DFT results

| Compound | Case | Functional | Remark | Result |
|---|---|---|---|---|
| a-WO$_3$ surface (4.1 OH nm⁻²) representing the native oxide of tungsten | reaction Ru(chd)(CO)3 → Ru(chd)(CO)2* + CO (Ru(chd)(CO)3 = tricarbonyl(1,3-cyclohexadiene)ruthenium), 10 Pa gas pressure, 1.46 nm² cell | transition-state theory on optB88-vdW//r2SCAN+rVV10 | not checked against measurements; one patch of a glass that a learned potential made | activation energy from the local Arrhenius slope for gaseous product desorption at 250 °C 0.22 eV; common logarithm of k$_{des}$ in s⁻¹ for the volatile product at 250 °C 11.7 |
| OH-terminated wz-CoO(0001), 5.7 bridge-bonded OH per nm², a model for cobalt's native oxide | reaction Ru(tmm)(CO)3 → C7H5O3Ru* + H* (by C-H scission, and then H2O leaves to the gas; Ru(tmm)(CO)3 = tricarbonyl(trimethylenemethane)ruthenium) at a full inhibitor layer of ethanol (bound by EtOH + OH* → C2H5O* + H2O; 5.7 per nm²), less one molecule per cell,, 10 Pa gas pressure, 1.40 nm² cell | transition-state theory on HSE06-D3(BJ)//r2SCAN+rVV10 | not checked against measurements; other bonds change too; the inhibitors move aside, over an unknown barrier; with estimated vibrations | activation energy from the local Arrhenius slope for gaseous product desorption at 250 °C 1.30 eV; common logarithm of k$_{des}$ in s⁻¹ for the volatile product at 250 °C 4.2 |
| amorphous SiO2 with 4.1 OH per nm² | reaction [C8H17O3P]H* + Ru(EtCp)2 → [C8H17O3P]Ru(EtCp)* + EtCpH (Ru(EtCp)2 = bis(ethylcyclopentadienyl)ruthenium) at a full inhibitor layer of octylphosphonic acid (bound by OctPO3H2 + OH* → PC8H18O3* + H2O; 4.1 per nm²), less one molecule per cell,, 1.45 nm² cell, gas at 10 Pa | transition-state theory on r2SCAN+rVV10 | not checked against measurements; one patch of a glass that a learned potential made; the reference layer relaxed to a lower form; the separated products may be too high; the slab has a lower form; with estimated vibrations | activation energy from the local Arrhenius slope for gaseous product desorption at 250 °C 1.58 eV; log₁₀ of the Arrhenius prefactor for desorption of the gaseous reaction product, in s⁻¹, at 250 °C 20.5; common logarithm of k$_{des}$ in s⁻¹ for the volatile product at 250 °C 5.2 |
| amorphous InGaZnO4 with 6.9 OH per nm² | reaction O-H* + Hf(NEtMe)4 → O-Hf(NEtMe)3* + HNEtMe (Hf(NEtMe)4 = tetrakis(ethylmethylamido)hafnium), 2.33 nm² cell, gas at 10 Pa | transition-state theory on optB88-vdW//r2SCAN+rVV10 | not checked against measurements; one patch of a glass that a learned potential made; other bonds change too; the slab has a lower form | activation energy from the local Arrhenius slope for gaseous product desorption at 250 °C 0.99 eV; common logarithm of k$_{des}$ in s⁻¹ for the volatile product at 250 °C 8.7 |
| amorphous HfO2 with 6.7 OH per nm² | reaction O-H* + ZnEt2 → O-ZnEt* + C2H6 (ZnEt2 = diethylzinc), 1.19 nm² cell, gas at 10 Pa | transition-state theory on optB88-vdW//r2SCAN+rVV10 | not checked against measurements; one patch of a glass that a learned potential made | activation energy from the local Arrhenius slope for gaseous product desorption at 250 °C 0.19 eV; common logarithm of k$_{des}$ in s⁻¹ for the volatile product at 250 °C 12.8 |
| OH-terminated disordered RuO$_2$ layer on Ru(0001) at 3.8 OH/nm², modelling native ruthenium oxide | reaction C4H9S* + H2O → BuSH + OH* at a full inhibitor layer of butanethiol (bound by BuSH + OH* → C4H9S* + H2O; 3.8 per nm²), 10 Pa gas pressure, 1.57 nm² cell | transition-state theory on optB88-vdW//r2SCAN+rVV10 | r2SCAN+rVV10 missed its lab check on layers' densities and losses; its electronic state is in doubt; one patch of a glass that a learned potential made | activation energy from the local Arrhenius slope for gaseous product desorption at 250 °C 0.66 eV; common logarithm of k$_{des}$ in s⁻¹ for the volatile product at 250 °C 12.4 |
| bare C54-TiSi2(001) | reaction C4H9S* + H2O → BuSH + OH* at a full inhibitor layer of butanethiol (bound by BuSH → C4H9S* + H*; 5.1 per nm²), 1.57 nm² cell, gas at 10 Pa | transition-state theory on optB88-vdW//r2SCAN+rVV10 | r2SCAN+rVV10 missed its lab check on layers' densities and losses; the slab has a lower form | activation energy from the local Arrhenius slope for gaseous product desorption at 250 °C 0.86 eV; common logarithm of k$_{des}$ in s⁻¹ for the volatile product at 250 °C 10.4 |
| Si(100)-(2×1):OH,H (one pair per dimer, OH confined to one side of the dimer row) | reaction O-H* + MoCl5 → O-MoCl4* + HCl, 10 Pa gas pressure, 1.18 nm² cell | transition-state theory on rev-vdW-DF2//r2SCAN+rVV10 | not checked against measurements; a lower, reacted state exists; other bonds change too | activation energy from the local Arrhenius slope for gaseous product desorption at 250 °C 0.21 eV; common logarithm of k$_{des}$ in s⁻¹ for the volatile product at 250 °C 12.7 |